Calculated properties

- Mn1 Se4 Sn1 Tl2 in I-42m: r²SCAN+rVV10 distance to the next valence band of its spin 0.30 eV
- Sc2MgCu in P4/mmm: r2SCAN bulk modulus 64 GPa
- Cr1 Cu1 Na1 Se3 in P2₁/m: r2SCAN resistivity times mean free path along worst axis 877 ×10⁻¹⁶ Ω m², spin polarisation of current -8 %
- Pd2 Y3 Zn9 in Immm: r2SCAN permittivity at 633 nm (ε1) -13, permittivity at 633 nm (ε2) 16
- KYP2S6 in P-1: r2SCAN elastic constant (C45) -0.6 GPa, elastic constant (C46) -0.6 GPa, elastic constant (C56) -3.6 GPa
- Na2 Se3 Tl2 in C2/m: HSE06 theoretical band gap 0.75 eV
- La7 Sn3 in C2/m: r2SCAN unscreened plasma energy of free electrons 2.36 eV, least unscreened plasma energy over polarisations 1.93 eV, lowest plasmon 11.82 eV, plasmonic quality −ε1/ε2 at 633 nm 0.12, sunlight absorbed by an opaque piece 42 %, daylight through a 10 nm film 24 %
- Ba3 Ga1 Pt8 in R3m: r2SCAN mean Bader charge (Ba) 1.27 e, mean Bader charge (Pt) -0.54 e, mean Bader charge (Ga) 0.50 e